diffusion of the interstitial N along the Σ3 (112)[1-10] symmetric tilt grain boundary in L12 Al3Sc by r²SCAN (remark: not checked against measurements) -> point-defect segregation energy from bulk Al3Sc (negative if exothermic) -0.98 eV
reaction RhCl(CO)* → RhCl* + CO* on Si-terminated MnP-type RhSi(011) (axes b < a < c) precovered with 3.8 Cl per nm², lateral cell area: 1.58 nm² by r2SCAN+rVV10//rev-vdW-DF2 (remark: the same calculation in rev-vdW-DF2 missed its lab check on clean surfaces' barriers; the barrier may be too high, as the path starts above the reactants' lowest state; the saddle has no imaginary mode on a rigid slab) -> activation barrier relative to the adsorbed reactant 1.13 eV, reverse reaction barrier with respect to separately adsorbed products 0.83 eV
hydroxylated wurtzite ZnO(10-10), with 3.0 terminal OH, 3.0 bridging OH and 3.0 H2O per nm², C atom (in C5HF6O2; bonded to H and 2 C) of reacted hexafluoroacetylacetone (enol) (split into C5HF6O2 (on Zn) and H (on O)), coverage 0.75 per nm² by r2SCAN ΔSCF on r2SCAN+rVV10 geometries (remark: not checked against measurements; other products may be lower) -> C 1s BE shift from C bonded to H and 2 C in Hhfac vapor -2.20 eV, initial-state part of the C 1s shift (relative to C bonded to H and 2 C in gaseous Hhfac) -0.94 eV, final-state (screening) part of the C 1s shift (relative to C bonded to H and 2 C in gaseous Hhfac) -1.26 eV
2H-MoS2 (P63/mmc), N on S's site next to Se on S's site, 2H polytype, at the measured lattice, charge 0, C1 symmetry, local vibrational mode: the 2nd highest of 4 by r²SCAN -> ω_harm 564 cm⁻¹, localised-mode wavenumber in the harmonic approximation for ¹⁵N rather than ¹⁴N on the defect's N site 547 cm⁻¹
oxygen vacancy near the a-HfO2/a-Al2O3 interface, 0.9 Å deep in a-HfO2, measured from interface 1 by r²SCAN (remark: one site in one model; a metastable level in HSE06; a nearby site is lower; a lower state of another sort isn't counted; the same calculation in HSE06 missed its lab check) -> +1/0 trap level above the valence band edge of amorphous HfO2 2.46 eV
H-covered Al0.25Ga0.75N(0001), band of the Ga-H stretch of GaH bonded to three N (2 modes per cell) at the reacting site before the step H* + H* → H2(g) (at two neighbouring top atoms (Ga-H and Ga-H); with H on three top atoms in four), A_cell = 1.0 nm² by GGA-PBEsol -> d_avg of the bonds involved in the stretching mode 1.551 Å
HfZrO4 (Pc), F–Y complex (F_O–Y_Zr), ferroelectric orthorhombic phase with alternating (001) planes of Hf and Zr, q = -2, at the O site neighboring 2 Zr at 2.04–2.16 Å and 1 Hf at 2.13 Å by r²SCAN (remark: such values missed their lab check) -> O 1s binding energy shift from the defect-free crystal in the initial-state approximation, for one atom 3.4 Å from the defect centre (lower value of 2 site types at this distance) -0.37 eV, initial-state ΔE_B(O 1s) w.r.t. perfect crystal (one atom at r = 3.4 Å from defect center, higher-valued of 2 site types at this r) -0.29 eV, defect-induced change in the 1s binding energy of one oxygen atom 3.5 Å from the center of the defect (initial-state model, relative to the perfect crystal) -0.17 eV
2×1-reconstructed Si(100) slab with both atoms of every dimer singly F-terminated, Ta atom (in C8H24N4Ta; bonded to 4 N, and to F of the surface) of reacted Ta(NMe2)5 (split into C8H24FN4Ta (with F from the slab, with no bond to the surface) and C2H6N (on Si)), surface coverage 0.85 nm⁻² by r2SCAN on r2SCAN+rVV10 geometries (remark: other products may be lower) -> Bader charge on Ta in the ground state 2.62 e, q_Bader(Ta) with the core hole (hole charge included) 2.35 e, Bader electrons gained by the adsorbate upon core-hole creation (overestimates the charge transfer) 0.18
gaseous AlHCl, name: chlorohydridoaluminium by binary-encounter-Bethe (BEB) theory on G0W0 levels//ωB97X-D3(BJ) (remark: not checked against measurements) -> total ionisation cross section σ_ion for 70 eV electrons 7.32 Å², total ionisation cross section σ_ion for 100 eV electrons 6.75 Å², total ionisation cross section σ_ion for 200 eV electrons 4.95 Å², total ionisation cross section σ_ion for 500 eV electrons 2.73 Å², total ionisation cross section σ_ion for 1000 eV electrons 1.61 Å²
hydroxylated bixbyite In2O3(111) substrate with 3.4 × 10¹⁴ bridging OH groups/cm², C atom (in C2H6In; bonded to 3 H and In; C-In 2.14 Å) of the adsorbed product of the step O-H* + InMe3 → O-InMe2* + CH4, surface coverage 0.56 nm⁻² by PBEsol ΔSCF on r2SCAN+rVV10 geometries (remark: its lab check passed, but had no case like this; the product may have lower forms) -> binding energy E_b of the carbon 1s level with respect to the vacuum level of the surface without adsorbates (calibrated to one measured line) 288.00 eV
RhO(CH2CHCH2)* → Rh(CH2CHCH2)* + O* on Rh(100) by optB88-vdW//rev-vdW-DF2 (remark: this method puts whole depositions too far uphill) -> ΔE of reaction with adsorbates at infinite separation -0.08 eV
zinc blende Al0.75Sc0.25N with compensating cation and N vacancies on 2.08% and 2.08% of their respective sites, fully relaxed, single Al35Sc12N47 SQS by LDA (remark: not checked against measurements) -> energy above the wurtzite phase 122.2 meV per formula unit